DFT results

the MgSn2O5(001) surface (Cmcm) (10.2 Å thin film) was studied in DFT (PBEsol), where its surface energy γ equals 1.74 J m⁻².

Within DFT-LDA, a neutral molybdenum self-interstitial in Mo2S2SeTe (P3m1) (24-site supercell, all Δμ = 0 relative to the elemental phases) (remark: doubtful: it includes the strain energy of another functional's geometry) is found to have a formation enthalpy of 3.39 eV.

Within DFT-LDA, Pt3In7 (Im-3m) is found to have an electronic density of states near the Fermi level (within about 0.4 eV) of 0.269 states/eV per atom.

Al2InGa3As4N2 (Cm) was studied in DFT (PBEsol), where its polycrystalline longitudinal sound velocity equals 5.478 km s⁻¹, its transverse wave speed cT in a polycrystalline solid equals 3.036 km s⁻¹ and its θD^el equals 379.1 K.